First-principles data

compound, space group, system, method, remark, result
Na2Sr2ZnHgBi2, P-4m2, 3 + 3 superlattice, HSE06 hybrid DFT, -, density ρ 6.132 g/cc; avg. NN distance r_NN 3.410 Å; lattice constant a 5.574 Å; c 23.66 Å; average bond length from Hg to its 8 closest atoms 3.422 Å; average bond length from Zn to its 8 closest atoms 3.406 Å
monoclinic Al2SeSBrCl, "Pm, no. 6", periodic 2/2 multilayer, GW (G0W0@HSE06), -, theoretical energy gap 4.59 eV
hexagonal PtNi3, "P63/mmc, no. 194", -, r2SCAN meta-GGA, -, ΔE_f -0.06 eV per atom
monoclinic HfZrNb4N2, "P21/m, no. 11", periodic 2/2 multilayer, GGA-PBEsol, -, N(E) within ~0.4 eV of E_F 0.782 states/eV per atom
tetragonal MoCr5AlGa, "P-4m2, no. 115", periodic 2/2 multilayer, TM, -, cell volume per atom 12.3 Å^3/atom
orthorhombic VSnO4, "Cmmm, no. 65", periodic 1/1 multilayer, TASK, -, maximum spin magnetic moment on a single atom 1.140 Bohr magnetons
orthorhombic BaMg2Pt, "Cmcm, no. 63", -, OFR2, doubtful: it includes the strain energy of another functional's geometry, ΔE_f -0.59 eV per atom
monoclinic ordered Hf0.5Zr0.5Ge, "P21/m, no. 11", periodic 4/4 multilayer, r2SCAN meta-GGA, -, density ρ 9.324 g/cc; avg. NN distance r_NN 2.690 Å; lattice constant a 7.031 Å; unit cell dimension b 3.917 Å; c 10.73 Å; angle between the a and c axes of the conventional cell 90.01 degrees
trigonal K6OSeS, "P3m1, no. 156", periodic 1/1 multilayer, GGA-PBEsol, -, m_e* 0.31 m0
HfRh, Pm-3m, -, GGA-PBEsol, -, N(E) within ~0.4 eV of E_F 0.927 states/eV per atom
tetragonal FrCsPtH2, "P4/nmm, no. 129", periodic 4/4 multilayer, DD-r2SCANH, -, theoretical energy gap 2.70 eV
tetragonal Co2PtGa3, "P4/mmm, no. 123", -, SevenNet-0 (machine-learned potential), doubtful: it relaxed to a cell whose proportions differ from the given one's by over 8%, cell volume per atom 13.1 Å^3/atom